DFT results

Crystal & Case & Theory & Remark & Result \\
\hline
diamond cubic Si & Zn$_\text{Si}$, 0 charge state, spin-1, near-C_3v symmetry & r²SCAN on HSE06 geometries & the ground state is unsure; sensitive to the k-mesh & total spin population on the Si atoms 1.79 electrons; total spin population on the Zn atoms 0.21 electrons \\
bare amorphous InGaZnO4 & In atom (bonded to 3 Cl, and to 2 O of the surface) of intact adsorbed InCl3, coverage 0.86 per nm² & PBEsol ΔSCF on r²SCAN+rVV10 geometries & its lab check passed, but had no case like this; one small patch, and a learned potential made the glass; its calibration, in a metal, may not carry over & indium 3d5/2 ionisation energy referred to the adsorbate-free surface's vacuum level after calibration against a single measured line 451.00 eV \\
Cu on the Ru sublattice at the Σ7 (321)[$\bar{1}$11] symmetric tilt GB of CsCl-ordered RuAl & ground-state solute position, one solute per 1.00 nm² of boundary & r2SCAN meta-GGA & - & minimum Cu-Al distance from the solute 2.44 Å; minimum Cu-Ru distance from the solute 2.71 Å; Bader charge on the Cu solute atom -1.17 e; V$_{Vor}$(Cu solute) 12.7 Å³ \\
the gas-phase dissociative ionization e⁻ + LaMe2(OH) → LaMe(OH) + CH3⁺ + 2 e⁻ & - & PBE0-D3(BJ)//ωB97X-D3(BJ) & not checked against measurements & thermochemical threshold E$_{th}$(0 K) 12.51 eV \\
reaction Si$_3$H$_8$(g) + e⁻ → Si$_2$H$_5$(g) + SiH$_3$⁺(g) + 2e⁻ & - & CCSD(T)//ωB97X-D3(BJ) & not checked against measurements & thermochemical threshold E$_{th}$(0 K) 11.28 eV \\
the gas-phase dissociative ionization e⁻ + IrOI → IrO + I⁺ + 2 e⁻ & - & CCSD(T)//ωB97X-D3(BJ) & not checked against measurements; some of this molecule's thresholds have a large triples correction; includes a large, rough spin-orbit shift; a ground state's spin is unsure & thermochemical threshold E$_{th}$(0 K) 13.24 eV \\
surface-bound C$_2$H$_4$ on silicon-terminated tetragonal WSi$_2$(112) & - & rev-vdW-DF2 & - & ΔE$_{ZPE}$,ads 0.07 eV; total net Bader charge summed over the adsorbate atoms -1.16 e; work function change upon adsorption at one adsorbate per 1.24 nm² -0.27 eV; highest-frequency harmonic mode of the adsorbate 3006 cm⁻¹ \\
amorphous SiO_x network with stoichiometry x = 1.75 (represented by Si$_{40}$O$_{70}$) & reaction Si-O + NH3 → Si-NH2 + H-O of one molecule with one Si-O bond, for one 1.63 Å Si–O bond chosen for its low-energy transition state, attacked Si coordinated by 4 O, leaving O by 2 Si, Si–O–Si angle 137° & r²SCAN on r²SCAN+rVV10 geometries & not checked against measurements; the glass is a bond-switching model & E(pre-reaction complex) − E(empty glass) − E(free molecule) -0.40 eV \\
Se adsorbed on free-standing single-layer 2H-MoTe$_2$ & - & r²SCAN+rVV10 + spin-orbit coupling & such values missed their lab check & (0/-) thermodynamic transition level above the valence band edge 1.25 eV; (0/-) thermodynamic transition level below the conduction band edge -0.21 eV; vacuum-aligned ε(0/-1) -3.69 eV \\
Ta(NH$_2$)(HF)F/ε-TaN(10$\bar{1}$1) (N-terminated surface) & - & RPBE//rev-vdW-DF2 & the same calculation in rev-vdW-DF2 missed its lab check & E$_{form}$ using solid Ta and HF, NH$_3$ and H$_2$ gases as references -2.67 eV \\
MoI$_4$ adsorbed on the Si-terminated (10$\bar{1}$1) surface of hexagonal MoSi$_2$ & - & optB88-vdW//rev-vdW-DF2 & the same calculation in rev-vdW-DF2 missed its lab check on binding energies; the surface itself rearranges & free energy of adsorption with harmonic vibrational contributions at 200 °C and 10 Pa -1.88 eV; free energy of adsorption with harmonic vibrational contributions at 300 °C and 10 Pa -1.57 eV; free energy of adsorption with harmonic vibrational contributions at 400 °C and 10 Pa -1.27 eV \\
wurtzite Al0.67Sc0.33N with Zn on 8.33% of the cation sites and Ti on 8.33% of the cation sites & stress-free, one quasi-random Al24Sc16Ti4Zn4N48 cell, single domain & r²SCAN+rVV10 & this method missed its lab check; functionals disagree widely & piezoelectric strain coefficient d33,f of a laterally clamped film, along c 18.28 pm/V \\